{"compound": "hexagonal Pt2Zn4AlSi (platinum zinc aluminum silicide)", "space_group": "P-6m2", "method": "PBEsol", "lowest Γ-point phonon frequency excluding acoustic modes (imaginary reported as negative) [cm-1]": 46.94, "phonon-limited basal-plane resistivity at 300 K [μΩ cm]": 7.865, "e-ph resistivity at 300 K (I ∥ c) [μΩ cm]": 53.48, "e-ph coupling constant": 0.259, "mean free path le of conduction electrons at 300 K [nm]": 17.83}
{"compound": "orthorhombic CoAsTe", "space_group": "Pmn21", "method": "r2SCAN", "remark": "doubtful: two programs disagree under PBEsol", "free-carrier plasma energy averaged over all directions [eV]": 1.672}
{"compound": "CsRbMg2Bi2", "space_group": "P4mm", "method": "HSE06", "remark": "without LO-TO splitting", "highest phonon wavenumber at q = 0 (without LO–TO splitting) [cm-1]": 243}
{"compound": "BaAg3Ga", "space_group": "I4mm", "method": "PET-OMAD-S (machine-learned potential)", "volume [Å^3/atom]": 23.1}